At the r2SCAN level, germanium(II) telluride (GeTe) (R3m) (polar rhombohedral structure, in compression along [10-10], other stresses relaxed) (remark: past the first instability in r2SCAN) shows a σ$_{true}$ (compression positive) at compressive strain ε = 20% of 8.47 GPa, a σ$_{true}$ (compression positive) at compressive strain ε = 21% of 8.75 GPa, a σ$_{true}$ (compression positive) at compressive strain ε = 21.7% of 8.82 GPa, a σ$_{true}$ (compression positive) at compressive strain ε = 22% of 8.81 GPa, a σ$_{true}$ (compression positive) at compressive strain ε = 22.5% of 8.63 GPa and a σ$_{true}$ (compression positive) at compressive strain ε = 23% of 8.30 GPa.
At the PBEsol level, indium monoarsenide (InAs) (F-43m) (compressed along the [111] axis, cell otherwise free to relax) (remark: past the first instability in r2SCAN) shows a σ$_{true}$ (compression positive) at compressive strain ε = 20% of 11.7 GPa, a σ$_{true}$ (compression positive) at compressive strain ε = 21% of 11.6 GPa and a σ$_{true}$ (compression positive) at compressive strain ε = 22% of 11.0 GPa.
According to r2SCAN, platinum dialuminide (PtAl$_2$) (Fm-3m) (fluorite structure, uniaxial compression along [100], other stress components relaxed) has a σ$_{true}$ (compression positive) at compressive strain ε = 0.8% of 0.82 GPa, a σ$_{true}$ (compression positive) at compressive strain ε = 2% of 2.13 GPa, a σ$_{true}$ (compression positive) at compressive strain ε = 4% of 4.55 GPa, a σ$_{true}$ (compression positive) at compressive strain ε = 6% of 7.63 GPa, a σ$_{true}$ (compression positive) at compressive strain ε = 8% of 11.3 GPa and a σ$_{true}$ (compression positive) at compressive strain ε = 10% of 15.1 GPa.